| crystal | symmetry | case | method | remark | result |
|---|---|---|---|---|---|
| amorphous mixed oxide of indium, gallium and zinc in the atomic proportions 10:1:1 | - | In atom (bonded to 4 O; to 5 O without the defect; 2.66 Å from the defect) at an O vacancy holding one H (charge -1; as H on metal; the missing O was bonded to 2 In and 1 Ga; nearest metals Ga at 2.0 Å, In at 2.7 Å, In at 3.0 Å, In at 3.1 Å and In at 3.4 Å) | r2SCAN | not checked against measurements; a learned potential made the glass; it may ionize in a larger cell; metals trap two of the electrons, and in HSE06 such forms are almost never as stable as charge +1; includes a lasting rearrangement of the glass; without the cell's charged background, about 0.2 eV higher per unit of positive charge; with the core hole its sign may differ | initial-state indium 1s core-electron binding energy minus its mean value in the film without defects 0.73 eV; initial-state indium 1s core-electron binding energy minus that of the same atom without the defect 0.62 eV |
| free-standing HfO₂ slab (parent phase: monoclinic P21/c, orientation: (001), cation layers: 6) | - | with 2 adsorbed HCl per face in a 26 Å² surface unit cell | r2SCAN+rVV10 | not checked against measurements | effective CN in cation plane 1, numbered from the surface inward and averaged over both faces 6.7; effective CN in cation plane 2, numbered from the surface inward and averaged over both faces 6.6; effective CN in cation plane 3, numbered from the surface inward and averaged over both faces 6.7 |
| rhombohedral Sn₄As₃ | R3̄m | crystal structure from r2SCAN | r2SCAN + SOC | without dispersion, so weakly bound layers or chains may lie too far apart | average Fermi velocity 9.47 ×10⁵ m/s |
| bare TiN(100) slab | - | reaction [C2H3O2]* + MoCl5 → Cl* + [C2H3O2]MoCl4* at a full inhibitor layer of acetic acid (bound by AcOH → C2H3O2* + ½ H2; 5.6 per nm²), at a gas pressure of 10 Pa, in a 1.78 nm² simulation cell | transition-state theory on rev-vdW-DF2//r2SCAN+rVV10 | not checked against measurements; each molecule is taken to wait as the bound ion; from a constrained structure, not a true saddle; its electronic state is in doubt; with estimated vibrations | log10 of the rate constant of the reverse reaction in s⁻¹ at 400 °C 9.8 |
| amorphous InGaZnO4 (cooled at 270 K/ps) | - | O atom (bonded to 2 In and 1 Ga; 2.56 Å from the defect) at an O vacancy holding two H (charge 0; as two H on metals; the missing O was bonded to 2 In and 2 Ga; nearest metals Ga at 1.8 Å, In at 2.1 Å, Ga at 2.4 Å, In at 2.5 Å and In at 3.6 Å) | r2SCAN | not checked against measurements; a learned potential made the glass; with the core hole its sign may differ | initial-state oxygen 1s core-electron binding energy minus its mean value in the film without defects -0.53 eV; initial-state oxygen 1s core-electron binding energy minus that of the same atom without the defect -0.17 eV |
| hydrogenated amorphous silicon carbide (SiC:H) with 42% H (modelled as Si40C44H60) | - | reaction Si-C + H2 → Si-H + H-C of one molecule with one Si-C bond, lowest found in a search over such bonds | PBE0-D3(BJ) on r2SCAN+rVV10 geometries | barely checked against measurements; the glass is a bond-switching model; probably about 0.2 eV too low, to judge by coupled cluster on molecules | E_TS (vs. free gas + empty glass) 1.79 eV |
| W(110) (clean) vs. a-SiO₂ (4.1 OH nm⁻²) | - | initial uptake of (cyclopentadienyl)trimethoxohafnium after the inhibitor aniline (100 Pa; a layer with a one-molecule gap in each cell wherever it stays), precursor gas at 10 Pa | transition-state theory on r2SCAN+rVV10 (no better than guessing on published processes) | this method missed its lab check on sticking probabilities; first steps on ideal surfaces, not a film's selectivity; one patch of a glass that a learned potential made; the slab has a lower form; this approach missed its lab check on selectivity; uptake on W(110) may be too high | log10(R_W(110)/R_SiO₂) for uptake at 150 °C 0.0; log10(R_W(110)/R_SiO₂) for uptake at 250 °C 0.0; log10(R_W(110)/R_SiO₂) for uptake at 350 °C 0.6 |
| germanium (100) surface in the 2×1 reconstruction with one fluorine atom at each end of every dimer | - | etch step (*Ge)GeF3 + HF(g) → *GeH + GeF4(g) (HF breaking the last Ge-Ge back bond; once the site has reacted with 2 F2), lateral cell size: 1.28 nm² | r2SCAN+rVV10 | may include the relief of strain in an etched pit | length of the newly formed Ge–H bond in the product 1.52 Å |
| Ta(110) with 4.9×10¹⁴ Cl/cm² on its terrace | - | etch step *TaCl3 + *Cl → TaCl4(g) (the Ta is an adatom, and takes Cl from the terrace), in-plane supercell area: 1.23 nm2 | RPBE//r2SCAN+rVV10 | not checked against measurements; the open-shell product is less sure | ΔE to the separated products 2.01 eV; energy cost of releasing the gaseous product from its lowest adsorbed form found 1.97 eV |
| second transition state in the aqueous cleavage of the Si-O bond of Si(OH)-O at a corner of the cage Si4O6, whose other corners bear H (a cluster model of SiO2) by HF with H3O⁺ | - | 3 further explicit waters, etchant at 1 mol/L, its parts already together, associative path; at this point: Si-O breaks and H transfer | B3LYP-D4/C-PCM | - | distance between the central Si and the leaving O 2.094 Å; imaginary frequency magnitude 432 cm-1 |
| Al-doped 4H-SiC (P6₃mc, 1.3×10²¹ cm⁻³, 2.78% of C sites substituted) | - | dopants: neutral and periodic, site: quasi-cubic, neighbors: 4 Si, lattice: undoped r2SCAN, site symmetry: 3m, SOC: off | HSE06 on r2SCAN geometries | not checked against measurements; another form is close in energy, and other methods may prefer it | computed mean energy of the second-lowest minority-spin impurity band in the gap (above the valence band edge) 1.53 eV; computed bottom of the second-lowest minority-spin impurity band in the gap (above the valence band edge) 1.25 eV; computed top of the second-lowest minority-spin impurity band in the gap (above the valence band edge) 2.35 eV; filling of the second-lowest minority-spin impurity band in the gap 75 %; share on Al of the second-lowest minority-spin impurity band in the gap 21 %; projected weight on the aluminum dopant's neighbours of the second-lowest minority-spin impurity band in the band gap 31 % |
| gaseous MoCl(OH)⁻ | - | anion of: chloro(hydroxo)molybdenum | ωB97M-V//ωB97X-D3(BJ) | - | spin multiplicity of the lowest electronic state 6 |
| TiSi₂(131) surface step SiHF₂(ad) → SiHF(ad) + F(ad) (Strukturbericht C54, Si/Ti-terminated, cell edges a < b < c) | - | - | harmonic transition-state theory on RPBE//rev-vdW-DF2 | - | log10 of the forward rate coefficient in s⁻¹ at 200 °C 11.5; log10 of the forward rate coefficient in s⁻¹ at 300 °C 11.8; log10 of the forward rate coefficient in s⁻¹ at 400 °C 11.9; log10 of the reverse rate constant in s⁻¹ at 300 °C, per site at unit coverages 7.1 |
| H-covered Si(001)-2×1, strained by −3.0% in its plane | - | reaction SiH2(g) + H* → SiH3* (insertion in a surface bond) at a surface Si atom, 2.22 nm² cell | HSE06-D3(BJ)//r2SCAN+rVV10 | not checked against measurements; a structure isn't fully relaxed | adsorption energy prior to reaction, negative for binding -1.28 eV; reaction energy from separated reactants to product -3.04 eV |
| gas-phase dissociative electron attachment e⁻ + GaMe3(AsH3) → GaMe2(AsH3) + CH3⁻ | - | - | CCSD(T)//ωB97X-D3(BJ) | not checked against measurements | E_th (thermochemical, 0 K) 3.23 eV |
| TiC | Fm-3m | cleavage on the (311) plane, cut between atomic planes 0.65 Å apart, with C outermost on one side and Ti on the other, reconstructed in a cell of 5.30 × 6.12 Å at 107° | PBEsol on rescaled r2SCAN geometries | not checked against measurements; may be of another magnetic state; may depend on the slab's thickness | relaxed cleavage energy (sum over both faces, most stable structure found in r2SCAN) 5.68 J/m² |